First-principles data

[rev-vdW-DF2] reaction Mo(PF3)6(g) + 12 (CH3)3CNH2(g) → Mo(s) + 12 CH3C(CH2)CH3(g) + 6 N2(g) + 6 PH3(g) + 18 HF(g) (remark: this method missed its lab check, putting depositions too far uphill): Gibbs reaction energy at 300 °C, all gases at 1 bar each = 0.26 eV
[r2SCAN+rVV10//rev-vdW-DF2] reaction 9/4 MoSi2(s) + Mo(PF3)6(g) → 11/4 MoP2(s) + 1/2 MoP(s) + 9/2 SiF4(g) (remark: this method missed its lab check, putting depositions too far uphill): Gibbs reaction energy at 200 °C, all gases at 1 bar each = -16.79 eV, Gibbs reaction energy at 300 °C, all gases at 1 bar each = -17.26 eV, Gibbs reaction energy at 400 °C, all gases at 1 bar each = -17.73 eV